Formula & Symmetry & Case & Method & Remark & Result \\
\hline
monoclinic HfO$_2$ & P2$_1$/c & complex of C at the O position and an O monovacancy, on the O site with 4 Hf neighbours at a mean 2.20 Å and the O site with 3 Hf neighbours at a mean 2.08 Å, net spin 1 μB at charge +1 and 0 μB at charge 0 & HISS & one charge is never the lowest (negative U); such barriers missed their lab check, and real ones can be far lower & classical electron capture barrier at charge +1 from the configuration coordinate diagram 1.41 eV; Marcus barrier for electron capture in charge state +1 1.41 eV \\
ceria (CeO2) & Fm-3m & Sc on Ce's site, net spin 1 μB at charge 0 and 0 μB at charge -1 & r²SCAN & the host itself traps this carrier about as well; this method missed its lab check & (0/-) CTL above the VBM 0.19 eV; (0/-) CTL below the CBM 2.04 eV \\
MnCl$_2$ (10$\bar{1}$4) & - & reaction Mn* + 2 Cl* + H2(g) → Mn vacancy + MnHCl(g) + HCl(g) at a top Mn atom (originally bonded to 5 Cl), 1.58 nm² cell & RPBE//r²SCAN+rVV10 & r2SCAN+rVV10 missed its lab check on which materials etch & overall energy of reaction per atom etched 2.71 eV \\
hydroxylated α-Al$_2$O$_3$(0001) surface with 15.3 bridging OH groups per nm² & - & surface O atom (bonded to 2 Al, and to Al of the adsorbate; 0.1 Å below the adsorbate-free surface's top heavy atom; one of 2 alike) beside the adsorbed product of the step O-H* + O-AlMe(OiPr)* → (O)2Al(OiPr)* + CH4 (earlier: AlMe2(OiPr) monomer binds at O-H and loses Me as CH4), coverage 0.73 per nm² & HSE06 ΔSCF on r²SCAN+rVV10 geometries & its lab check passed, but had no case like this; the product may have lower forms & BE(O 1s) relative to E$_{vac}$ of the surface prior to adsorption (single-line experimental calibration) 533.92 eV; O 1s binding energy shift relative to the substrate peak -0.23 eV \\
H interstitial in amorphous In-Hf-O (In:Hf = 5:1) & - & charge +1, as a hydroxyl whose O is bonded to In at 2.19 Å, Hf at 2.23 Å, In at 2.28 Å, with the next O 1.89 Å from H & r²SCAN & a learned potential made the glass; this method's wavenumbers just missed their lab check & O-H stretching mode frequency (harmonic) 3410 cm^-1; d_O-H 0.981 angstrom; net charge on H by Bader partitioning 0.61 e \\
adsorbate-free Cu(110) surface & - & ordered monolayer of the phosphonic acid C12H27O3P (R-PO(OH)2 → RPO3H* + ½ H2, R = dodecyl), 3.19 molecules per nm², 2 per cell & rev-vdW-DF2 & this kind of calculation missed its lab check; such changes were mostly too negative; a thicker slab binds a little more weakly & change in work function after coating (Δφ) -1.14 eV \\
indium gallium oxide (amorphous, 1 In per 2 Ga) & - & O atom (bonded to 3 Ga; 2.59 Å from the defect) at interstitial H (charge -1; as H on metal; nearest metals Ga at 1.8 Å, In at 2.0 Å, In at 2.7 Å, Ga at 3.2 Å and In at 3.4 Å) & r²SCAN & such values missed their lab check; a learned potential made the glass; usually not the lowest form at this charge & ¹⁷O quadrupolar coupling constant C_Q 4.44 MHz; electric-field-gradient (EFG) asymmetry η 0.71 \\
amorphous GeS2 & - & reaction Ge-S + HBr → Ge-Br + H-S of one molecule with one Ge-S bond, at one 2.14 Å bond picked for a low product, with the attacked Ge bonded to 3 S, and the leaving S to 2 Ge at an angle of 104° to the bond & r²SCAN on r²SCAN+rVV10 geometries & the same calculation in r2SCAN+rVV10 missed its lab check on reaction energies; a learned potential made the glass; the molecule splits at another bond first; the attacked bond doesn't fully break & energy of reaction from the separated gas molecule and glass, negative when energetically favored -0.79 eV \\
thermal ALD NiAl on an Al-terminated NiAl (100) substrate, with an Ni(iPr-amd)2 dose followed in turn by Al(CH$_3$)$_2$Cl and H$_2$ doses & - & doses: 10 Pa for 2 s then 100 Pa for 10 s then 100 Pa for 10 s, with 5 s purges, iPr-amd: N,N'-diisopropylacetamidinate & a mean-field microkinetic model on RPBE//rev-vdW-DF2 (worse than guessing on published processes) & this model missed its lab check; the model has no sink for the precursor's carbon, so any that stays limits growth; no growth of NiAl, with solid C favoured; that may be false, as this functional puts deposition too far uphill & net Al GPC at 200 °C 0.00 atoms/nm²; net Ni GPC at 200 °C 0.00 atoms/nm² \\
H$_2$F$_3$⁻ attack on a Si(CH$_3$)$_2$(NH$_2$)-NHSiH$_3$ cluster representing SiCN with Si–N bond rupture in aqueous medium & - & 3 further explicit waters, etchant at 1 mol/L, associative path & r²SCAN-D4/SMD//B3LYP-D4 & this method missed its lab check & ΔG$_{RC}$ relative to isolated reactants (T = 25 °C) -15.2 kJ/mol; Gibbs free energy difference ΔG at 25 °C of transition state 1 (Si-F formation accompanied by H transfer) with respect to the sum of the isolated reactants 10.7 kJ/mol; relative Gibbs energy of intermediate 1 (adduct, 25 °C, separated reactants = 0) -25.5 kJ/mol; ΔG‡(TS2, H transfer) measured from the separated reactants at 25 °C 1.4 kJ/mol; ΔG(separated reactants → adduct Int2) at 25 °C -16.6 kJ/mol; relative Gibbs energy of the third transition state (Si-F bond formation, 25 °C, separated reactants = 0) 17.9 kJ/mol \\
the reactant complex of the gas-phase abstraction Cu(P(CH3)3)(acac) + OH → Cu(P(CH2)(CH3)2)(acac) + H2O & - & doublet; acac: acetylacetonate & ωB97M-V//ωB97X-D3(BJ) & not checked against measurements & H − H(separated reactants) at 298 K -191.9 kJ/mol \\
bare NiSi (010) substrate (Pnma axes, b < a, c) & - & C atom (bonded to H and 2 C, and to Ni of the surface) of intact adsorbed pyrrole, coverage 0.89 per nm² & r²SCAN on r²SCAN+rVV10 geometries & the thin slab distorts; the surface is metastable, as it has a lower form & net Bader charge of the carbon atom in the ground state -0.05 e; Bader charge on core-ionised C, counting the hole's positive charge -1.20 e; adsorbate Bader electron gain in the core-hole state (overstates charge transfer) 0.81 \\
SiO$_2$/Si$_3$N$_4$ & - & O atom (bonded to 3 Si at 1.76 to 1.83 Å; 4.3 Å from the defect's centre; 1.6 Å into the amorphous SiO2 from the interface) at an O vacancy (charge +2; 0.2 Å into the amorphous SiO2 from the interface) in a stack & PBEsol ΔSCF on HSE06 geometries & atoms' shifts narrowly missed their lab check; one small model of the interface; the defect has rebonded away from its first site & change in the same atom's O 1s binding energy on introducing the defect 2.56 eV; O 1s binding-energy shift excluding final-state screening, vs. the same atom with no defect 3.00 eV; ΔE$_B$^final(O 1s), screening term only, vs. the same atom without the defect -0.44 eV \\
monoclinic ZrO2 & P21/c & Mg on Zr's site next to N on O's site, charge 0, spin 1/2, on the O site with 3 Zr at a mean 2.09 Å, about C1 symmetry, nucleus: O with 3 Zr at 2.15 to 2.22 Å and 1 Mg at 2.28 Å, 2.68 Å from the atom with the most spin & r²SCAN on HSE06 geometries & - & local spin population from Voronoi analysis 0.021 electrons \\
Pr-substituted polar orthorhombic ZrO$_2$ with Pr on 6.25% of cation sites and 1.56% of the O sites vacant to compensate it & - & stress-free, one quasi-random Zr30Pr2O63 cell, uniform polarization reversal through the tetragonal structure & r²SCAN+rVV10 & this method missed its lab check; real films switch at far lower fields & intrinsic coercive field from the maximum slope of the switching path, forward 7.5 MV/cm; E$_c$ (intrinsic, max. path slope, backward) 4.2 MV/cm \\
low-cristobalite SiO$_2$(101) (single-silanol coverage: 4.9 nm⁻²) & - & band of the Si-O stretch of OH bonded to Si (mixed with the bend of OH bonded to Si; motion of the slab's own bonds; 5 modes per cell) at the reacting site before the step O-H* + Hf(MeCp)2Me(OMe) → O-Hf(MeCp)2(OMe)* + CH4, 1.6 nm² cell & r²SCAN+rVV10 & - & mean bond length ⟨r⟩ of the stretching bonds 1.630 angstrom; axial component of the bond's Cartesian interatomic force constant 26.4 eV/Å²; contribution of the assigned motion to the band 51 % \\
reaction HI* → H* + I* on Ru(0001) precovered with 1.3 dmbd per nm² & - & 1.59 nm² cell, dmbd: 2,3-dimethylbutadiene & harmonic transition-state theory on rev-vdW-DF2 & this method missed its lab check on clean surfaces' barriers; any barrier to entering the layer is left out & log10 of the probability of reaction per impinging gas molecule at 300 °C, provided the layer does not block it 0.0 \\
amorphous GeSe2 & - & reaction Se-Se + H2 → Se-H + H-Se of one molecule with one Se-Se bond, at one 2.34 Å bond picked as typical, with the attacked Se bonded to 1 Se and 1 Ge, and the leaving Se to 1 Se and 1 Ge at an angle of 102° to the bond & r²SCAN on r²SCAN+rVV10 geometries & barely checked against measurements; a learned potential made the glass; other bonds change too; probably about 0.2 eV too low, to judge by coupled cluster on molecules & E(TS) − E(free molecule) − E(empty glass) 2.03 eV; E$_{TS}$ − E(lowest state of the molecule beside the bond) 1.83 eV \\
a-InGaZnO (In:Ga:Zn = 1:1:2) & - & Zn atom (neighbours O at 1.92, 1.94 and 2.07 Å; H at 1.62 Å; nearest metal Zn at 2.73 Å; 1.62 Å from the defect) at an O vacancy holding one H (charge -1; as H on metal; the missing O was bonded to 1 In, 1 Ga and 2 Zn; nearest metals In at 2.0 Å, Zn at 2.0 Å, Zn at 2.1 Å, Ga at 2.2 Å and Zn at 3.4 Å) & HSE06 on r²SCAN geometries & such values missed their lab check; a learned potential made the glass; metals trap two of the electrons, and in HSE06 such forms are almost never as stable as charge +1 & zinc-67 quadrupolar coupling C_Q 18.9 MHz; electric-field-gradient (EFG) asymmetry η 0.17 \\
gas-phase reaction NiCp(NO) → Ni(NO) + Cp & - & - & CCSD(T)//PBE0-D3(BJ) & not checked against measurements; the program warned about an electronic state; a large T1 diagnostic & reaction enthalpy at 298 K 499.3 kJ/mol \\
IrF$_6$(ads) on Ir(100) & - & - & detailed balance with unit sticking on r²SCAN+rVV10//rev-vdW-DF2 & the same calculation in rev-vdW-DF2 missed its lab check on binding energies & log10(k$_{des}$/s⁻¹) at 200 °C -13.8; log10(k$_{des}$/s⁻¹) at 300 °C -8.6; log10(k$_{des}$/s⁻¹) at 400 °C -5.0 \\
gallium zinc oxide (amorphous, 2 Ga per 1 Zn) & - & O atom (bonded to 2 Ga and 1 Zn at 1.83 to 2.01 Å) (the higher in coupling of 2 such), defect-free, quenched sample 8 & r²SCAN & such values missed their lab check; a learned potential made the glass & ¹⁷O quadrupolar coupling constant C_Q 5.95 MHz; electric-field-gradient (EFG) asymmetry η 0.26 \\
2H-AlN & - & complex of Hf at the Al position and a H interstitial defect, charge +1, spin 1/2, about Cs symmetry, nucleus: Hf with 5 N at 2.03 to 2.92 Å and 1 H at 2.08 Å, part of the defect, 2.08 Å from the atom with the most spin & r²SCAN on HSE06 geometries & this charge is never the stable one; the isotropic part lacks core polarization & Hf-177 isotropic HFCC -16.7 MHz; dipolar ¹⁷⁷Hf hyperfine coupling constant T (A∥ = a$_{iso}$ + 2T) 11.5 MHz \\
AlAs & F-43m & recoiling Al atom, bonded to 4 As, 144-atom cell at 0 K, kicked about 3° off [-1-1-1], 68° from pointing at a bonded neighbour, on a line that passes 2.1 Å from the As atom 4.2 Å ahead, one trajectory after a recoil of 9.09 eV & r²SCAN molecular dynamics & - & potential energy increase ΔU with respect to the ideal lattice after 405.35 fs 6.44 eV \\
a C dangling bond (backed by three Si) with added Cl near the interface of Al2O3 on 4H-SiC(0001) & - & 1.0 Å into the 4H-SiC from interface 2, the C face, (000-1), of 4H-SiC against Al2O3 & r²SCAN & one site in one model; a metastable level in HSE06; a lower structure may be missing; includes a wider rearrangement of the stack; the carrier is trapped on other atoms nearby; the same calculation in HSE06 missed its lab check & trap energy E$_T$ − E$_V$ for the 0/-1 transition, with E$_V$ of 4H-SiC 0.82 eV \\
bare Mo(110) slab & - & N atom (bonded to 2 C and W) of intact adsorbed W(NtBu)2(NMe2)2, coverage 0.65 per nm² & r²SCAN on r²SCAN+rVV10 geometries & partly dissociated, with a bond stretched by over 18%; at best metastable, as a reacted form is lower & net Bader charge of the nitrogen atom in the ground state -1.24 e; Bader charge on core-ionised N, counting the hole's positive charge -1.18 e; adsorbate Bader electron gain in the core-hole state (overstates charge transfer) 0.76 \\
SiH$_2$Cl$_2$ on InP(100)(2×2) terminated by P dimers carrying one H per dimer & - & coverage 0.72 per nm², intact & HSE06-D3//r²SCAN+rVV10 & not checked against measurements; at best metastable, as a reacted form is lower in r2SCAN+rVV10 & E$_{ad}$ (negative values indicate attraction to the surface) -0.65 eV \\
amorphous In-Ga-Zn oxide (In:Ga:Zn = 2:3:1) & - & O atom (bonded to 2 In and 1 Ga; 3.05 Å from the defect) at interstitial H (charge -1; as H on metal; nearest metals In at 1.8 Å, In at 2.1 Å, Ga at 2.7 Å, Ga at 2.8 Å and In at 3.2 Å) & r²SCAN & such values missed their lab check; a learned potential made the glass; the structure isn't a minimum in HSE06; usually not the lowest form at this charge; includes a lasting rearrangement of the glass; the sign means little, as η is near 1 & ¹⁷O quadrupolar coupling constant C_Q 3.52 MHz; electric-field-gradient (EFG) asymmetry η 0.98 \\
the reaction AlH3(N(CH3)3)* → AlH2(N(CH3)3)* + H* on Al-terminated D023-ZrAl3(110) & - & - & optB88-vdW//rev-vdW-DF2 & the same calculation in rev-vdW-DF2 missed its lab check; only an estimate, as no saddle converged & forward activation barrier from the adsorbed reactant 0.08 eV; saddle-point energy with respect to the gaseous reactant -1.57 eV \\
4H-SiC (P63mc) at a substitutional S doping level of 7.6×10²⁰/cm³ (1.56% of C lattice sites) & - & periodic array of neutral dopants, site beside 4 Si (hexagonal), at the undoped r2SCAN lattice, site symmetry m, no spin-orbit coupling & TASK on r²SCAN geometries & not checked against measurements; another form is close in energy, and other methods may prefer it; other states lie between the host-like edges & calculated doping-induced band gap change between the host-like band edges -0.001 eV \\
decomposition of TaBr$_5$* to TaBr$_4$* + Br* over aluminum-terminated Al$_3$Ta(110) with preadsorbed hydrogen (17.2 atoms/nm²) & - & 1.4 nm² cell & RPBE//rev-vdW-DF2 & the saddle has no imaginary mode on a rigid slab; the surface itself rearranges; the layer rearranges into a higher form than its reference, and a lower one may exist; the search may have missed a lower arrangement of the layer; may include a further rebuilding of the surface; the saddle is mainly another motion than the bond's breaking; it binds differently on the clean surface & TS energy shift, covered minus clean surface, gas-referenced 0.99 eV \\
reaction Si2H6* + Cl* → SiH3SiH2* + HCl* on Si-terminated IrSi(011) (axes b < a < c) precovered with 8.9 Cl per nm² & - & 1.57 nm² cell & harmonic transition-state theory on r²SCAN+rVV10//rev-vdW-DF2 & the same calculation in rev-vdW-DF2 missed its lab check on clean surfaces' barriers & log10 of the forward rate constant in s⁻¹ at 200 °C, per site at unit coverages -3.1; log10 of the forward rate constant in s⁻¹ at 300 °C, per site at unit coverages -0.6; log10 of the forward rate constant in s⁻¹ at 400 °C, per site at unit coverages 1.2; log10 of the reverse rate coefficient in s⁻¹ per surface site at 300 °C, for unit coverages of the reacting species -9.5 \\